First-principles data

Crystal & Space group & Case & Method & Remark & Result \\
\hline
Al1 Au2 Zr1 & Fm$\bar{3}$m & Ti$_{\mathrm{Zr}}$, 1 out of 8 & r²SCAN & - & substitutional energy 0.43 eV \\
Co1 Fe3 & C2/m & Cu$_{\mathrm{Fe}}$ (site 2 of 3), 1 out of 24 & r²SCAN & - & N(E) within ~0.4 eV of E$_F$ 0.467 states/eV per atom; spin polarization near E$_F$ -43.33 %; total magnetic moment per cell 75.61 Bohr magnetons; maximum spin magnetic moment on a single atom 2.874 Bohr magnetons \\
Zn25Cd2 & P1 & middle pair & HSE & - & N(E) within ~0.4 eV of E$_F$ 0.182 states/eV per atom \\
La2RhSn4 & Amm2 & (110) surface, 6.5 Å film & r²SCAN & - & E$_{surf}$ 0.80 J/m2 \\
Ca1 Co2 P2(100) surface & P4/nmm & film thickness 11.5 Å & GGA-PBEsol & - & E$_{surf}$ 1.30 J/m2 \\
Ba2BiTaO6 & R-3 & Ir substituting for Ta, 1 in 4 & GAM & doubtful: it includes the strain energy of another functional's geometry & substitutional energy 7.81 eV \\
Al2 As6 Ga1 In3 & Cm & Ge$_{\mathrm{In}}$ (site 2 of 3), 1 out of 9 & PET-OMAD-S (machine-learned potential) & - & substitutional energy 0.56 eV \\
Hf3 N8 Nb2 Zr3 & C2/m & V$_{\mathrm{Nb}}^{×}$, supercell of 48 atoms & r²SCAN & - & average outward displacement of the defect's nearest neighbors 0.020 Å; largest displacement of a host atom 0.103 Å \\
fcc Pd & - & W$_{\mathrm{Pd}}$, 1 out of 27 & DFT-LDA & - & N(E) within ~0.4 eV of E$_F$ 1.419 states/eV per atom \\
As2 Pd4 Sc1(001) surface & P4$_2$/mnm & film thickness 6.0 Å & GGA-PBEsol & - & N(E) within ~0.2 eV of E$_F$ 0.676 states/eV per atom \\
Cd3 S5 Zn2 & Imm2 & Cd$_{\mathrm{i}}^{×}$, supercell of 30 atoms & M11 & - & calculated occupied-unoccupied gap 5.634 eV \\
Hf3PdNiAuAl3 & P3 & neutral H interstitial, 27-atom cell & DFT-LDA & - & N(E) within ~0.4 eV of E$_F$ 0.496 states/eV per atom \\
Ag5 Ir1 Sc6 & Cmmm & - & r²SCAN+D3(BJ)+SOC & doubtful: it includes the strain energy of another functional's geometry & heat of formation -0.45 eV/atom \\
Ge1 In2 Mn1 O6 & R3 & Ga$_{\mathrm{Mn}}$, 1 out of 4 & r²SCAN & doubtful: the moment doesn't fit the electron count, so bands are partly filled on this k-mesh & total magnetic moment per cell 15 Bohr magnetons; maximum spin magnetic moment on a single atom 4.290 Bohr magnetons \\
Fe1 S6 Ta2 & C2/m & 2D slab, 2L & HISS & - & maximum spin magnetic moment on a single atom 2.210 Bohr magnetons \\
Au1 Pt3(110) surface & Pmmm & film thickness 6.9 Å & r²SCAN & - & work function 5.64 eV \\
Eu2SiS4 & P21/m & - & GGA-PBEsol & - & maximum spin magnetic moment on a single atom 6.850 Bohr magnetons \\
Cu2 Ga1 In1 Te4 & I$\bar{4}$2m & Zn$_{\mathrm{Ga}}$, 1 out of 4 & GGA-PBEsol & - & substitutional energy 0.07 eV \\
Cu1 Hf4 P1 & P4/mcc & - & r²SCAN & - & N(E) within ~0.4 eV of E$_F$ 0.767 states/eV per atom \\
wadsleyite (Mg2SiO4) & Imma & Pt substituting for Si, 1 in 8 & r²SCAN+rVV10 & - & total magnetic moment per cell 2 Bohr magnetons; maximum spin magnetic moment on a single atom 0.814 Bohr magnetons \\
C2 Cr1 Ta1(110) surface & P4/mmm & film thickness 8.6 Å & HISS & doubtful: it includes the strain energy of another functional's geometry & E$_{surf}$ 2.23 J/m2 \\
As4 Bi1 Pb1 Pd14 & Cmmm & - & HSE & - & N(E) within ~0.4 eV of E$_F$ 0.340 states/eV per atom \\
Cd4 Se2 Te3 Zn1 & Imm2 & - & HSE & - & calculated E$_{gap}$ 1.37 eV \\
Au2 Mg1 Sc1 & - & thin (110)-oriented layer, ≈9 Å thick, Au → Ag substitution at the outermost Au sites & DFT-LDA & - & N(E) within ~0.2 eV of E$_F$ 0.652 states/eV per atom \\